crystal, symmetry, system, method, remark, result
Ac4Co3GaO12, P-1, -, r2SCAN+U, the magnetic order is undecided, magnetic moment 0.15 μB per atom
Ca4CuB3N6, Im-3m, -, HSE06, -, calculated least direct gap 2.46 eV
Ca3Mg2RuO3, P4/nmm, -, r2SCAN+rVV10, -, surface energy of the lowest termination of the easiest face 0.84 J/m²; work function of the lowest termination of the easiest face 3.27 eV
NbFeSb, P-62m, -, r²SCAN, -, density 8.75 g/cm³; energy above competing phases 276 meV/atom; cohesive energy 4.53 eV/atom; states at Fermi level 0.77 per eV per atom
RbSc13Hf6S32, P-1, -, r2SCAN+rVV10, -, density 3.82 g/cm³; cohesive energy 5.78 eV/atom
Sr3EuSn12O16, P-6, -, r²SCAN, the magnetic order is undecided, magnetic moment 0.22 μB per atom
V3IrAl2 (21-30) surface, P6/mmm, -, PBEsol, -, surface energy 2.52 J/m²
CuSc7Zr8N16 (0001) surface, P-3m1, -, r²SCAN, -, surface energy 1.58 J/m²
Sr6BeTh6F30, R-3, -, r2SCAN+rVV10, -, volume 14.7 Å³ per atom
CaGa15Sb15Te, R3m, -, r2SCAN+rVV10, -, volume 29.3 Å³ per atom
Li3Ag2Sc3In2O10 (0001) surface, P-3m1, -, r²SCAN, may be polar, surface energy 2.08 J/m²
LaNiIn (11-21) surface, P-62m, "different surface termination, without spin polarization", r²SCAN, -, surface energy 1.04 J/m²
Tl3W2O8, R-3m, -, r²SCAN, -, volume 17.6 Å³ per atom
NaLa2Pt3As3, R-3c, -, r²SCAN, -, volume 22.3 Å³ per atom
V7S15, P-1, -, r2SCAN+rVV10, -, formation energy -0.98 eV per atom
Ga4As2O9 (131) surface, Cccm, -, r²SCAN, -, surface energy 0.90 J/m²
Cu3Se8, R-3, -, r²SCAN, -, calculated band gap 0.00 eV
BaMgGa2, I41/amd, -, r2SCAN+rVV10, -, density 4.05 g/cm³; energy above competing phases 268 meV/atom; cohesive energy 2.72 eV/atom; states at Fermi level 0.37 per eV per atom
CoBe4Si, F-43m, -, r²SCAN, -, bulk modulus 166 GPa
NiCoO2 (10-14) surface, R-3m, -, the study of adsorption in HSE06+D4 (starting from r2SCAN's structures), -, adsorption energy of O by HSE06+D4 3.20 eV
Ca3In2Te4, P-3m1, -, r²SCAN, -, volume 32.6 Å³ per atom
LiMg14Ni4TcO20, P21/m, -, r2SCAN+U, -, density 4.47 g/cm³; energy above competing phases 37 meV/atom
YHf2Re6 (110) surface, I41/amd, -, r²SCAN, -, work function 3.95 eV
Sc4SbS3, P63/mmc, -, r²SCAN, -, bulk modulus 95 GPa
Zr3Zn3N, Fd-3m, -, r²SCAN, -, density 7.29 g/cm³; energy above competing phases -23 meV/atom; cohesive energy 4.60 eV/atom; states at Fermi level 0.54 per eV per atom
V2O5, Pnma, -, r2SCAN+U+rVV10, -, exfoliation energy 15.4 meV/Å²; exfoliation energy without the dispersion term 2.8 meV/Å²
Cs2Pd3Se4 (001) surface, Fmmm, -, r²SCAN, -, ionization energy 3.54 eV
AgHgCdTe3, C2/m, -, r2SCAN+rVV10, -, magnetic moment 0.00 μB per atom
rocksaline MgWN2, -, elements: metals, r2SCAN+rVV10, -, energy of the cheapest swap of two unlike atoms 6.63 eV
Na5ErMo4O16, I41/a, -, r²SCAN, -, density 4.22 g/cm³; energy above competing phases -4 meV/atom
Ti4TaTe4, I4/m, -, r²SCAN, -, formation energy -0.75 eV per atom
Pb3Ti2SnO12 (010) surface, P-1, -, band alignment in G0W0 (on r2SCAN's bands), -, ionisation energy by G0W0 8.37 eV; electron affinity by G0W0 at the most stable face 5.96 eV